Relaxed structures from a DFT study of these cases:
- an O vacancy with added NH near the interface of HfO2 on Si(001)
- an O vacancy near the interface of HfO2 on Si(001)

They can include metastable forms and reference structures, such as a clean host or a free molecule. Learned potentials proposed many of the starting structures, and made any amorphous part.

A periodic cell (H5Hf39NO89Si104), relaxed in r2SCAN:
238
Lattice="10.8885 0 0 0 10.8885 0 -0.3885 -0.5417 31.6355" pbc="T T T"
O 1.326 9.336 0.153
O 1.191 4.132 0.27
Si 7.634 8.37 0.377
Si 0.162 10.471 0.396
Si 5.354 10.698 0.425
Si 2.412 3.065 0.531
Si 10.874 5.179 0.649
Si 7.443 3.168 0.728
Si 5.828 4.964 0.716
Si 2.39 8.208 0.683
Si 1.239 1.304 1.67
Si 9.324 9.467 1.685
Si 6.532 1.326 1.835
Si 9.303 4.015 1.917
Si 3.975 4.097 1.923
Si 6.694 6.783 1.892
Si 3.924 9.489 1.877
Si 1.141 6.736 1.967
Si 8.01 -0.032 3.103
Si 10.725 2.591 3.136
Si 2.547 0.004 3.173
Si 5.279 8.111 3.225
Si 10.624 8.14 3.196
Si 5.215 2.646 3.279
Si 2.587 5.432 3.269
Si 8.049 5.457 3.291
Si 9.352 1.291 4.535
Si 1.188 4.005 4.523
Si 1.152 9.511 4.518
Si 6.663 9.504 4.522
Si 3.871 1.304 4.625
Si 6.625 4.05 4.572
Si 3.91 6.793 4.623
Si 9.38 6.791 4.652
Si 5.288 -0.056 5.916
Si 10.693 -0.049 5.923
Si 2.518 2.685 5.949
Si 8.002 2.674 5.905
Si 10.756 5.384 5.925
Si 2.514 8.156 5.92
Si 7.982 8.156 5.941
Si 5.265 5.403 5.953
Si 1.154 1.325 7.287
Si 6.636 1.315 7.288
Si 3.894 4.04 7.313
Si 9.366 4.037 7.266
Si 1.198 6.758 7.306
Si 6.628 6.785 7.289
Si 3.906 9.489 7.274
Si 9.344 9.491 7.315
Si 2.547 -0.025 8.611
Si 8.011 5.417 8.608
Si 5.249 8.122 8.648
Si 7.98 -0.043 8.681
Si 5.27 2.671 8.657
Si 10.699 2.685 8.656
Si 2.55 5.403 8.69
Si 10.703 8.114 8.658
Si 3.882 1.307 10.014
Si 9.345 1.334 10.028
Si 1.17 4.028 10.041
Si 6.656 4.07 9.966
Si 9.344 6.744 10.025
Si 3.929 6.761 10.042
Si 1.205 9.499 9.968
Si 6.591 9.477 10.033
Si -0.14 -0.034 11.338
Si 2.554 8.16 11.344
Si 5.215 -0.05 11.399
Si 2.538 2.66 11.401
Si 7.989 2.736 11.355
Si 5.31 5.378 11.375
Si 10.708 5.397 11.407
Si 7.933 8.07 11.374
Si 9.344 9.476 12.601
Si 6.55 1.425 12.659
Si 3.942 4.019 12.723
Si 1.23 6.792 12.692
Si 1.189 1.291 12.79
Si 9.341 4.046 12.795
Si 6.612 6.707 12.825
Si 3.869 9.46 12.803
Si 7.986 0.046 13.814
Si 2.68 5.481 14.026
Si 10.672 8.116 13.978
Si -0.131 2.708 14.138
Si 2.519 -0.07 14.21
Si 5.223 2.678 14.192
Si 7.967 5.334 14.231
Si 5.199 8.053 14.166
Si 6.672 9.582 15.136
Si 9.251 1.312 15.312
Si 1.356 4.129 15.355
Si 9.457 6.719 15.438
Si 1.104 9.374 15.459
Si 3.893 1.258 15.633
Si 6.554 4.009 15.659
Si 3.929 6.673 15.694
Si 8.103 8.326 16.417
Si 10.311 10.573 16.571
Si 0.355 5.78 16.692
Si 1.968 7.565 16.688
Si 5.557 -0.036 16.756
Si 7.679 2.276 16.791
Si 2.893 3.056 16.824
Si 5.086 5.093 17.237
O 9.146 9.472 17.2
O 6.652 1.072 17.34
O 6.958 7.637 17.299
N 3.983 3.902 17.82
O 10.548 0.382 18.047
O 1.69 2.625 18.013
H 8.382 2.813 17.984
O 5.029 9.854 17.967
H 1.126 3.431 18.133
H 2.127 7.982 18.1
O 0.087 5.12 18.169
O 5.788 5.766 18.582
Hf 5.985 7.964 19.01
Hf 9.173 10.228 19.315
O 7.707 8.953 19.389
Hf 0.929 1.322 19.524
O 1.697 10.294 19.515
O 3.93 7.917 19.584
Hf 3.717 10.029 19.695
O 4.295 1.148 19.807
O 10.532 2.808 19.809
O 8.625 6.162 19.802
O 8.063 0.918 19.913
Hf 10.114 4.846 19.977
O 6.021 3.06 20.072
Hf 3.989 3.304 20.081
O 10.129 8.763 20.282
O 2.491 4.62 20.482
Hf 6.865 5.002 20.466
O 5.504 9.818 20.636
O 8.52 3.809 20.711
O 10.486 0.373 20.805
Hf 6.211 1.016 20.751
O 6.55 7.148 20.77
O 2.096 2.024 20.991
O 4.833 5.1 21.042
Hf 3.357 6.649 21.141
Hf 8.416 7.869 21.189
Hf 9.206 2.023 21.415
O 0.354 5.273 21.539
Hf 0.867 9.56 21.486
O 1.531 7.645 21.575
O 2.944 10.12 21.617
O 7.715 9.847 21.856
O 7.309 1.973 22.203
O 4.035 2.92 22.222
Hf 1.708 3.822 22.27
O 4.433 7.723 22.326
O 9.14 6.336 22.408
O 6.895 4.944 22.516
O 5.255 0.52 22.628
O -0.198 2.831 22.556
Hf 3.227 0.903 22.729
Hf 5.745 9.141 22.73
O 10.197 8.717 22.829
O 3.053 5.468 22.932
Hf 0.167 6.752 23.002
Hf 5.009 4.525 23.22
O 1.055 -0.261 23.274
O 7.44 7.969 23.269
O 9.231 0.793 23.399
O 2.049 2.263 23.662
Hf 8.653 9.767 23.718
Hf 7.84 6.014 24.026
Hf 0.224 1.493 24.091
Hf 6.805 1.504 24.114
O 0.885 5.048 24.061
O 1.645 7.743 24.336
O 5.955 3.248 24.431
O 6.714 10.37 24.369
O 3.316 -0.223 24.479
O 5.732 6.004 24.52
O 4.999 8.62 24.748
O 9.947 6.662 24.836
Hf 2.635 6.016 24.953
O 3.663 4.255 25.087
O 8.563 4.421 25.221
Hf 1.667 9.594 25.256
O 0.275 2.874 25.541
O 5.172 1.325 25.618
O 8.872 9.624 25.709
O 0.747 0.418 25.799
O 8.016 1.522 25.777
Hf 10.538 4.816 25.771
O 7.67 7.044 25.854
Hf 4.775 10.279 25.904
Hf 5.695 7.275 26.09
Hf 4.423 3.012 26.386
O 3.68 6.862 26.486
O 1.432 5.683 26.552
Hf 9.427 7.781 26.576
O 0.362 8.727 26.721
O 3.057 9.514 26.786
Hf 7.83 3.297 26.871
O 5.971 4.198 26.902
O 6.248 9.22 27.046
Hf 8.027 -0.128 27.324
O 2.545 2.701 27.335
Hf 0.509 1.838 27.364
O 9.808 3.397 27.365
O 9.918 6.004 27.515
O 9.841 0.51 27.865
O 4.511 0.326 27.956
O 7.119 1.706 28.034
Hf 2.372 6.689 28.126
O 6.139 6.744 28.107
O 8.917 8.909 28.218
O 1.453 0.235 28.558
O 3.71 5.298 28.666
Hf -0.053 9.734 28.69
O 4.762 2.959 28.77
O 7.853 4.333 28.751
Hf 3.137 9.948 28.825
Hf 5.885 4.902 28.885
Hf 10.136 4.641 29.026
O 1.652 8.477 29
O 0.57 2.99 29.092
Hf 2.548 3.627 29.148
O 6.949 -0.443 29.202
O 1.239 5.382 29.187
O 4.374 8.426 29.219
Hf 6.362 8.483 29.18
Hf 5.654 1.173 29.288
O 7.482 7.347 30.484
O 10.219 10.246 30.515
O 4.421 -0.05 30.641
O 2.798 2.433 30.738
O 5.364 4.866 30.798
H 7.265 2.288 30.882
O 9.789 5.126 30.915
H 2.657 6.989 31.164
O 6.079 9.005 31.572

A periodic cell (H5Hf39NO89Si104, charge -2), relaxed in r2SCAN:
238
Lattice="10.8885 0 0 0 10.8885 0 -0.3885 -0.5417 31.6355" pbc="T T T"
O 1.204 4.137 0.248
O 1.331 9.331 0.15
Si 7.623 8.357 0.376
Si 0.165 10.465 0.409
Si 5.336 10.68 0.436
Si 2.418 3.062 0.538
Si 7.434 3.16 0.738
Si 5.825 4.959 0.726
Si -0.006 5.173 0.66
Si 2.386 8.203 0.708
Si 1.244 1.3 1.68
Si 9.32 9.455 1.686
Si 6.526 1.31 1.838
Si 9.309 4.006 1.921
Si 3.977 4.088 1.935
Si 6.696 6.775 1.9
Si 3.922 9.479 1.903
Si 1.14 6.727 1.99
Si 8.015 -0.04 3.107
Si 10.728 2.583 3.146
Si 2.55 0.004 3.19
Si 5.285 8.1 3.239
Si 10.619 8.133 3.208
Si 5.216 2.633 3.287
Si 2.593 5.424 3.284
Si 8.058 5.453 3.296
Si 9.361 1.279 4.549
Si 1.195 3.993 4.543
Si 1.154 9.504 4.534
Si 6.672 9.496 4.537
Si 3.877 1.296 4.649
Si 6.635 4.04 4.58
Si 3.919 6.781 4.646
Si 9.385 6.782 4.673
Si 5.296 -0.061 5.927
Si 10.698 -0.054 5.936
Si 8.018 2.662 5.911
Si 10.765 5.379 5.937
Si 2.527 8.147 5.929
Si 2.531 2.673 5.967
Si 5.278 5.396 5.963
Si 7.993 8.147 5.954
Si 1.168 1.308 7.306
Si 6.652 1.307 7.3
Si 3.912 4.033 7.327
Si 9.38 4.025 7.281
Si 1.215 6.75 7.32
Si 6.643 6.775 7.307
Si 3.92 9.478 7.288
Si 9.357 9.483 7.331
Si 2.562 -0.044 8.623
Si 8.03 5.41 8.617
Si 7.999 -0.044 8.682
Si 5.286 2.662 8.661
Si 10.717 2.676 8.661
Si 2.573 5.4 8.693
Si 5.264 8.111 8.654
Si 10.721 8.105 8.665
Si 3.897 1.299 10.017
Si 9.37 1.325 10.035
Si 1.192 4.026 10.046
Si 6.67 4.066 9.98
Si 9.371 6.733 10.036
Si 1.225 9.478 9.998
Si 6.612 9.473 10.035
Si 3.949 6.751 10.056
Si -0.119 -0.037 11.343
Si 8.027 2.736 11.346
Si 5.234 -0.051 11.382
Si 2.56 2.655 11.395
Si 5.323 5.373 11.386
Si 10.743 5.396 11.411
Si 2.574 8.124 11.369
Si 7.963 8.066 11.359
Si 6.582 1.422 12.629
Si 9.374 9.458 12.602
Si 3.955 4.004 12.738
Si 1.274 6.737 12.749
Si 1.211 1.299 12.796
Si 9.385 4.043 12.797
Si 6.652 6.704 12.816
Si 3.896 9.458 12.792
Si 8.003 0.034 13.766
Si 10.708 8.105 13.961
Si 5.28 2.673 14.142
Si 2.676 5.387 14.104
Si 5.233 8.051 14.136
Si 2.559 -0.057 14.183
Si -0.099 2.715 14.163
Si 8.024 5.347 14.213
Si 6.698 9.588 15.114
Si 9.246 1.307 15.269
Si 9.513 6.724 15.443
Si 1.127 9.4 15.424
Si 1.351 4.065 15.537
Si 3.964 1.276 15.571
Si 6.596 4.021 15.613
Si 3.966 6.675 15.661
Si 8.148 8.342 16.368
Si 10.33 10.594 16.517
Si 2.018 7.601 16.637
Si 5.582 -0.028 16.717
Si 7.694 2.277 16.744
Si 0.4 5.839 16.753
Si 2.969 2.956 16.914
Si 5.15 5.139 17.168
O 9.182 9.486 17.191
O 6.664 1.085 17.331
O 7.02 7.673 17.299
N 4.091 3.932 17.787
H 8.408 2.813 17.936
O 10.567 0.429 18.003
H 2.206 8.059 18.036
O 5.045 9.879 17.968
O 2.298 2.268 18.28
O 0.126 5.397 18.323
O 5.824 5.807 18.549
Hf 5.995 8.004 18.955
Hf 9.2 10.248 19.265
Hf 0.939 1.392 19.427
O 7.692 9.005 19.407
O 1.67 10.308 19.536
H 1.805 4.774 19.55
O 3.931 7.95 19.578
Hf 3.687 10.038 19.661
O 10.545 2.874 19.793
O 8.541 6.198 19.804
O 8.067 0.924 19.888
O 4.32 1.121 19.867
Hf 3.979 3.184 19.862
Hf 10.046 4.896 19.99
O 5.97 3.045 20.063
O 2.458 4.654 20.258
O 10.1 8.769 20.272
Hf 6.791 5.029 20.413
O 8.454 3.808 20.653
O 5.466 9.829 20.658
O 10.449 0.384 20.775
Hf 6.233 0.974 20.759
O 6.495 7.189 20.754
O 4.754 5.13 20.988
O 2.001 1.983 21.055
Hf 3.391 6.746 21.151
Hf 8.372 7.887 21.159
Hf 9.205 2.039 21.363
Hf 0.846 9.608 21.447
O 0.395 5.25 21.504
O 1.513 7.672 21.546
O 2.94 10.125 21.611
O 7.639 9.904 21.882
O 7.322 1.974 22.193
O 3.889 2.999 22.153
Hf 1.696 3.762 22.291
O 9.145 6.328 22.365
O 4.416 7.757 22.375
O 6.85 4.973 22.473
O 5.23 0.579 22.64
O -0.225 2.837 22.567
Hf 3.192 0.93 22.693
Hf 5.731 9.198 22.741
O 10.172 8.725 22.817
O 2.986 5.477 22.869
Hf 0.168 6.758 22.962
Hf 4.959 4.544 23.152
O 7.429 7.974 23.239
O 1.042 -0.242 23.261
O 9.212 0.787 23.407
O 2.024 2.269 23.703
Hf 8.64 9.765 23.708
Hf 7.817 6.017 23.993
Hf 0.185 1.486 24.094
Hf 6.796 1.515 24.101
O 0.857 5.044 24.05
O 5.86 3.224 24.342
O 1.629 7.753 24.31
O 6.685 10.385 24.37
O 3.31 -0.203 24.472
O 5.712 6.002 24.497
O 9.93 6.665 24.808
O 4.99 8.631 24.758
Hf 2.604 6.023 24.932
O 3.632 4.275 25.047
O 8.53 4.425 25.212
Hf 1.661 9.606 25.238
O 0.237 2.877 25.538
O 5.183 1.337 25.66
O 8.841 9.636 25.699
O 0.733 0.422 25.794
O 7.993 1.538 25.777
Hf 10.511 4.826 25.759
O 7.656 7.055 25.82
Hf 4.754 10.29 25.914
Hf 5.683 7.273 26.077
Hf 4.402 3.033 26.354
O 1.413 5.702 26.535
O 3.664 6.862 26.461
Hf 9.418 7.79 26.554
O 0.343 8.735 26.686
O 3.033 9.525 26.78
Hf 7.823 3.295 26.891
O 5.963 4.189 26.876
O 6.229 9.218 27.049
Hf 8.004 -0.133 27.33
O 2.534 2.709 27.321
Hf 0.494 1.844 27.36
O 9.8 3.413 27.368
O 9.897 6.017 27.503
O 9.823 0.519 27.858
O 4.498 0.31 27.975
O 7.118 1.7 28.053
Hf 2.383 6.705 28.119
O 6.126 6.738 28.096
O 8.913 8.916 28.202
O 1.439 0.241 28.548
O 3.707 5.291 28.644
O 7.836 4.336 28.75
Hf -0.071 9.739 28.691
O 4.755 2.952 28.756
Hf 3.116 9.952 28.842
Hf 5.868 4.895 28.888
Hf 10.144 4.659 29.029
O 1.62 8.48 28.98
O 0.566 2.996 29.084
Hf 2.545 3.624 29.147
O 6.928 -0.457 29.201
O 1.24 5.391 29.166
O 4.313 8.377 29.174
Hf 6.314 8.472 29.192
Hf 5.644 1.169 29.307
O 7.46 7.342 30.468
O 10.228 10.237 30.515
O 4.396 -0.09 30.627
O 2.797 2.429 30.729
O 5.361 4.858 30.794
H 7.229 2.28 30.88
O 9.805 5.125 30.912
H 2.65 6.989 31.18
O 6.048 8.98 31.541

A periodic cell (H5Hf39NO89Si104), relaxed in r2SCAN:
238
Lattice="10.8885 0 0 0 10.8885 0 -0.3885 -0.5417 31.6355" pbc="T T T"
O 1.352 9.347 0.156
O 1.203 4.142 0.281
Si 7.652 8.383 0.374
Si 0.176 10.471 0.388
Si 5.384 10.721 0.432
Si 2.422 3.07 0.529
Si -0.006 5.187 0.647
Si 7.467 3.177 0.728
Si 5.845 4.969 0.713
Si 2.416 8.216 0.677
Si 1.252 1.308 1.663
Si 9.346 9.47 1.686
Si 6.561 1.339 1.845
Si 9.319 4.023 1.922
Si 3.994 4.098 1.918
Si 6.713 6.791 1.886
Si 3.949 9.5 1.87
Si 1.161 6.745 1.959
Si 8.036 -0.024 3.103
Si 10.745 2.597 3.134
Si 2.567 0.011 3.163
Si 5.299 8.12 3.218
Si 10.648 8.147 3.193
Si 5.237 2.656 3.279
Si 2.606 5.437 3.261
Si 8.067 5.469 3.288
Si 9.376 1.298 4.533
Si 1.209 4.009 4.518
Si 1.177 9.519 4.512
Si 6.685 9.51 4.517
Si 3.891 1.31 4.616
Si 6.646 4.061 4.568
Si 3.93 6.8 4.614
Si 9.401 6.799 4.645
Si 5.309 -0.048 5.907
Si 10.718 -0.042 5.917
Si 2.543 2.69 5.942
Si 8.025 2.683 5.897
Si 5.287 5.413 5.946
Si 10.776 5.391 5.917
Si 2.538 8.165 5.912
Si 8.005 8.163 5.936
Si 1.183 1.326 7.279
Si 6.657 1.326 7.275
Si 3.918 4.05 7.302
Si 9.386 4.045 7.259
Si 1.218 6.768 7.293
Si 6.651 6.79 7.282
Si 3.933 9.496 7.267
Si 9.368 9.498 7.305
Si 2.571 -0.027 8.611
Si 5.294 2.683 8.646
Si 10.732 2.696 8.641
Si 8.028 5.419 8.607
Si 5.278 8.131 8.642
Si 8.005 -0.032 8.665
Si 2.573 5.417 8.673
Si 10.722 8.119 8.652
Si 3.907 1.32 9.996
Si 9.375 1.346 10
Si 1.196 4.046 10.023
Si 6.67 4.078 9.968
Si 9.364 6.747 10.018
Si 3.95 6.77 10.027
Si 1.23 9.489 9.968
Si 6.626 9.489 10.02
Si -0.112 -0.023 11.321
Si 8.031 2.744 11.339
Si 5.246 -0.039 11.374
Si 2.57 2.684 11.382
Si 5.314 5.393 11.376
Si 10.732 5.403 11.401
Si 2.574 8.144 11.355
Si 7.965 8.078 11.374
Si 6.593 1.43 12.621
Si 9.383 9.495 12.592
Si 1.194 1.332 12.749
Si 3.951 4.036 12.733
Si 1.264 6.756 12.716
Si 9.369 4.055 12.785
Si 6.614 6.73 12.812
Si 3.89 9.482 12.77
Si 7.997 0.031 13.812
Si -0.155 8.121 13.996
Si -0.108 2.715 14.149
Si 5.288 2.693 14.145
Si 2.643 5.405 14.119
Si 2.585 0.006 14.163
Si 7.99 5.366 14.201
Si 5.201 8.088 14.161
Si 6.682 9.591 15.149
Si 9.254 1.322 15.277
Si 9.455 6.758 15.411
Si 1.097 9.542 15.351
Si 1.325 4.041 15.506
Si 3.97 1.322 15.567
Si 6.604 4.022 15.614
Si 3.938 6.688 15.663
Si 8.104 8.342 16.436
Si 10.311 10.595 16.605
Si 5.551 -0.011 16.742
Si 0.231 5.727 16.71
Si 7.7 2.285 16.805
Si 2.926 2.954 16.941
Si 5.127 5.113 17.237
Si 2.084 7.113 17.162
O 9.175 9.473 17.195
O 6.651 1.103 17.312
O 6.945 7.683 17.311
N 4.039 3.935 17.783
H 1.769 8.391 17.852
O 4.99 9.908 17.948
H 8.403 2.813 17.996
O 10.525 0.426 18.051
O 10.626 5.188 18.145
O 2.191 2.191 18.185
H 2.563 6.193 18.246
O 5.805 5.801 18.566
Hf 5.969 8.018 19.047
O 7.709 8.971 19.397
Hf 9.186 10.24 19.351
Hf 0.954 1.383 19.493
O 1.64 10.281 19.547
O 3.9 7.947 19.562
Hf 3.663 10.041 19.702
O 10.52 2.81 19.832
O 8.041 0.918 19.901
O 4.293 1.12 19.883
O 8.552 6.162 19.863
Hf 3.923 3.243 20.037
Hf 10.059 4.832 20.002
O 5.973 3.047 20.058
O 10.109 8.736 20.291
O 2.446 4.562 20.475
Hf 6.813 4.993 20.462
O 5.486 9.792 20.609
O 8.468 3.783 20.694
O 10.442 0.356 20.82
Hf 6.198 1 20.766
O 6.501 7.179 20.788
O 4.785 5.099 21.01
O 2.056 1.973 21.067
Hf 3.319 6.641 21.116
Hf 8.395 7.852 21.197
Hf 9.193 2.007 21.417
O 0.34 5.276 21.543
Hf 0.843 9.573 21.48
O 1.504 7.647 21.57
O 2.932 10.108 21.629
O 7.669 9.859 21.866
O 7.291 1.971 22.207
O 4.014 2.916 22.21
Hf 1.677 3.807 22.27
O 4.386 7.713 22.306
O 9.119 6.32 22.424
O 6.858 4.948 22.504
O 5.239 0.501 22.632
O -0.23 2.831 22.574
Hf 3.209 0.914 22.718
Hf 5.713 9.12 22.713
O 10.155 8.709 22.83
O 3.023 5.467 22.916
Hf 0.147 6.753 22.996
Hf 4.973 4.519 23.197
O 1.027 -0.277 23.291
O 7.412 7.962 23.27
O 9.205 0.788 23.409
O 2.034 2.256 23.687
Hf 8.621 9.763 23.716
Hf 7.81 6.006 24.024
Hf 0.206 1.484 24.094
Hf 6.782 1.5 24.109
O 0.863 5.046 24.063
O 1.622 7.74 24.335
O 5.923 3.244 24.418
O 6.679 10.365 24.391
O 3.294 -0.23 24.48
O 5.702 5.996 24.514
O 4.971 8.602 24.734
O 9.926 6.658 24.841
Hf 2.611 6.012 24.938
O 3.636 4.252 25.068
O 8.538 4.415 25.216
Hf 1.652 9.596 25.241
O 0.245 2.867 25.546
O 5.149 1.325 25.61
O 8.854 9.62 25.708
O 0.731 0.412 25.808
O 7.992 1.522 25.777
Hf 10.513 4.811 25.764
O 7.643 7.032 25.856
Hf 4.772 10.273 25.879
Hf 5.666 7.265 26.082
Hf 4.399 3.013 26.364
O 1.407 5.668 26.542
O 3.654 6.845 26.485
Hf 9.403 7.775 26.567
O 0.342 8.718 26.727
O 3.052 9.493 26.777
Hf 7.806 3.297 26.866
O 5.944 4.197 26.893
O 6.23 9.212 27.04
Hf 8.009 -0.124 27.315
O 2.522 2.702 27.328
Hf 0.489 1.835 27.362
O 9.782 3.39 27.368
O 9.898 5.999 27.514
O 4.493 0.328 27.942
O 9.824 0.502 27.866
O 7.107 1.714 28.034
Hf 2.326 6.672 28.107
O 6.107 6.743 28.106
O 8.893 8.902 28.217
O 1.438 0.226 28.557
O 7.827 4.34 28.749
O 3.679 5.303 28.676
Hf -0.067 9.724 28.674
O 4.737 2.964 28.767
Hf 3.124 9.932 28.788
Hf 5.855 4.901 28.875
Hf 10.105 4.635 29.021
O 1.646 8.462 28.992
O 0.548 2.982 29.095
Hf 2.527 3.623 29.14
O 6.939 -0.435 29.189
O 1.207 5.372 29.185
Hf 6.377 8.488 29.163
Hf 5.63 1.174 29.272
O 4.4 8.474 29.267
O 7.495 7.36 30.485
O 10.217 10.229 30.513
O 4.454 -0.002 30.671
O 2.793 2.434 30.734
O 5.364 4.87 30.799
H 7.3 2.292 30.89
O 9.78 5.12 30.921
H 2.679 6.994 31.16
O 6.113 9.03 31.597

A periodic cell (H5Hf39NO89Si104, charge +2), relaxed in HSE06:
238
Lattice="10.8885 0 0 0 10.8885 0 -0.3885 -0.5417 31.6355" pbc="T T T"
O 1.283 9.257 0.182
O 1.157 4.014 0.28
Si 0.164 10.434 0.445
Si 7.643 8.277 0.461
Si 5.346 10.578 0.474
Si 2.4 2.982 0.563
Si 10.878 5.099 0.652
Si 2.348 8.138 0.73
Si 7.413 3.103 0.77
Si 5.826 4.925 0.756
Si 1.232 1.24 1.73
Si 9.311 9.421 1.72
Si 6.506 1.244 1.855
Si 3.95 4.045 1.933
Si 9.282 3.959 1.925
Si 3.888 9.408 1.922
Si 1.109 6.653 2.001
Si 6.679 6.712 1.968
Si 7.978 10.785 3.137
Si 10.69 2.527 3.159
Si 10.588 8.064 3.22
Si 2.52 10.816 3.219
Si 5.175 2.574 3.281
Si 2.554 5.352 3.301
Si 8.03 5.373 3.332
Si 5.24 8.034 3.272
Si 1.112 9.429 4.543
Si 3.838 1.239 4.647
Si 9.313 1.228 4.557
Si 1.144 3.93 4.551
Si 6.584 3.965 4.585
Si 6.622 9.434 4.552
Si 3.864 6.714 4.657
Si 9.341 6.724 4.682
Si 7.948 2.593 5.923
Si 10.706 5.311 5.948
Si 2.46 8.074 5.945
Si 5.24 10.761 5.934
Si 10.644 10.758 5.936
Si 2.466 2.598 5.967
Si 5.216 5.31 5.968
Si 7.928 8.076 5.966
Si 1.105 1.23 7.305
Si 6.578 1.24 7.303
Si 3.829 3.957 7.324
Si 9.3 3.963 7.277
Si 1.138 6.683 7.329
Si 6.566 6.699 7.304
Si 3.851 9.415 7.282
Si 9.288 9.416 7.329
Si 2.481 -0.136 8.638
Si 10.641 2.606 8.643
Si 7.934 5.327 8.628
Si 5.175 8.038 8.648
Si 7.914 -0.122 8.683
Si 5.19 2.58 8.663
Si 2.48 5.318 8.697
Si 10.633 8.032 8.676
Si 3.808 1.213 10.023
Si 9.285 1.263 10.003
Si 1.089 3.949 10.041
Si 6.545 3.99 9.973
Si 3.839 6.688 10.04
Si 9.269 6.66 10.033
Si 1.138 9.386 10.009
Si 6.522 9.388 10.021
Si 10.674 -0.102 11.319
Si 7.913 2.655 11.31
Si 5.136 -0.168 11.388
Si 2.448 2.574 11.387
Si 5.191 5.313 11.376
Si 10.622 5.309 11.419
Si 2.447 8.002 11.407
Si 7.851 7.985 11.367
Si 6.517 1.305 12.587
Si 9.293 9.382 12.562
Si 3.799 3.964 12.713
Si 1.078 1.24 12.777
Si 9.204 3.991 12.768
Si 1.126 6.615 12.81
Si 6.504 6.638 12.808
Si 3.778 9.341 12.796
Si 7.932 -0.079 13.775
Si 5.208 2.642 14.009
Si 10.574 8.047 13.997
Si 2.413 -0.159 14.138
Si 10.581 2.646 14.1
Si 2.485 5.204 14.228
Si 7.864 5.31 14.224
Si 5.074 7.916 14.185
Si 6.606 9.454 15.066
Si 3.894 1.233 15.322
Si 9.169 1.207 15.28
Si 9.287 6.742 15.481
Si 1.037 9.302 15.451
Si 6.454 3.919 15.561
Si 0.92 3.986 15.611
Si 3.804 6.507 15.735
Si 5.484 -0.007 16.468
Si 7.971 8.352 16.527
Si 10.295 10.546 16.583
Si 7.598 2.224 16.684
Si 1.882 7.502 16.708
O 1.439 2.905 16.803
Si 0.12 5.863 16.821
Si 2.983 2.396 17.097
O 6.54 1.043 17.21
Si 4.943 4.844 17.179
O 9.055 9.537 17.273
O 6.834 7.793 17.533
O 4.769 9.98 17.656
N 3.866 3.639 17.823
H 8.261 2.753 17.907
O -0.216 0.336 18.078
H 2.064 7.967 18.11
O 2.651 1.202 18.255
O -0.226 5.56 18.403
O 5.61 5.333 18.617
Hf 5.864 8.601 19.069
Hf 9.112 10.386 19.319
Hf 3.695 -0.256 19.381
Hf 0.905 1.589 19.445
H 1.941 5.943 19.518
O 3.835 8.559 19.589
O 7.727 9.04 19.569
O 10.421 2.966 19.802
O 2.826 5.866 19.885
O 5.656 10.484 19.882
O 8.014 1.026 20.008
Hf 3.869 4.011 19.969
O 8.242 6.321 19.956
Hf 9.938 5.046 20.159
O 2.039 3.053 20.3
O 5.753 3.15 20.297
O 9.992 8.86 20.348
Hf 6.758 5.004 20.395
O 1.956 -0.162 20.499
O 10.473 0.514 20.697
O 8.396 3.842 20.694
O 4.032 1.188 20.799
Hf 6.134 1.248 20.955
O 4.888 5.573 21.059
O 6.007 7.894 21.127
Hf 3.633 7.33 21.237
Hf 8.27 7.965 21.301
Hf 9.198 2.081 21.413
O 0.617 5.322 21.39
Hf 0.58 9.583 21.528
O 1.573 7.849 21.589
O 7.608 9.924 22.046
O 3.593 3.835 22.108
O 9.329 6.295 22.233
O 3.917 9.26 22.163
Hf 1.632 3.763 22.289
O 7.419 2.024 22.394
O 6.933 5.138 22.471
Hf 3.277 0.306 22.614
O -0.213 2.858 22.61
O 5.363 0.484 22.791
O 10.14 8.681 22.89
Hf 0.298 6.769 22.96
Hf 5.829 9.198 22.961
O 2.142 1.935 23.143
O 3.724 6.51 23.137
Hf 5.029 4.859 23.18
O 9.529 0.626 23.318
O 7.575 7.918 23.346
O 1.285 10.439 23.25
O 1.181 5.121 23.915
Hf 8.695 9.781 23.855
Hf 0.394 1.398 24.021
Hf 8.019 5.964 24.076
Hf 6.722 1.53 24.238
O 5.641 3.192 24.245
O 1.611 7.809 24.366
O 6.782 10.363 24.543
O 3.461 -0.278 24.581
O 6.024 5.899 24.692
O 10.088 6.545 24.781
O 5.138 8.525 24.8
O 3.631 4.434 24.887
Hf 2.784 6.241 24.996
O 8.7 4.366 25.253
O 0.566 2.861 25.415
Hf 1.785 9.56 25.366
O 0.833 0.392 25.732
O 8.079 1.543 25.722
O 5.243 1.313 25.755
Hf -0.148 4.767 25.759
O 8.998 9.577 25.795
O 7.887 7.043 25.881
Hf 4.898 10.24 26.035
Hf 4.482 3.13 26.107
Hf 5.922 7.221 26.22
O 1.561 5.755 26.559
O 3.873 6.855 26.555
Hf 9.634 7.717 26.638
O 0.499 8.731 26.763
O 3.183 9.451 26.847
O 6.067 3.992 26.932
Hf 8.006 3.213 26.95
O 6.365 9.114 27.12
Hf 0.692 1.787 27.33
O 2.778 2.667 27.284
O 10.038 3.341 27.293
Hf 8.182 -0.261 27.454
O 10.076 5.909 27.504
O 10.002 0.472 27.859
O 4.688 0.174 28.046
O 7.308 1.558 28.092
O 6.306 6.622 28.178
Hf 2.624 6.658 28.234
O 9.128 8.836 28.262
O 1.611 0.195 28.524
O 3.917 5.151 28.606
O 8.002 4.202 28.759
Hf 0.09 9.718 28.782
Hf 3.251 9.885 28.919
O 0.776 2.917 29.032
Hf 10.388 4.569 29.033
Hf 6.018 4.744 28.981
O 4.967 2.844 29.113
O 1.739 8.438 29.052
Hf 2.774 3.505 29.167
O 1.47 5.295 29.209
O 4.347 8.189 29.157
Hf 6.367 8.351 29.305
O 7.097 10.268 29.282
Hf 5.839 1.058 29.372
O 4.468 -0.227 30.629
O 7.526 7.269 30.563
O 10.306 10.284 30.552
O 2.802 2.327 30.782
H 7.279 2.215 30.926
O 5.453 4.92 30.854
O 9.904 5.062 30.865
H 2.622 6.927 31.209
O 6.043 8.861 31.596
